DFT results

Formula  Space group  Case  Functional  Remark  E_surf [J m⁻²]
(001) Sn6Ru4Ce surface  I-42m  9.7 Å film  N12  -  1.48
(101) AgTi2Zr3 surface  P4/mmm  11.9 Å film  r2SCAN  -  1.77
(100) Pd2YSi surface  Pnma  7.3 Å film  MACE-MPA-0 (machine-learned potential)  -  1.49
(100) Cu2AgMg surface  I4/mmm  9.6 Å film  PBEsol  -  1.28
(010) IrTi4Zr surface  C2/m  6.7 Å film  HSE12  doubtful: it includes the strain energy of another functional's geometry  2.15
(001) Au2PdMg8 surface  Immm  12.5 Å film  PET-OMat-S (machine-learned potential)  -  0.83
(010) In2Cu3Pd4 surface  C2/m  8.1 Å film  HISS  doubtful: it includes the strain energy of another functional's geometry  1.31
(001) rock salt GaTe surface  Fm-3m  11.6 Å film  PBEsol  -  0.26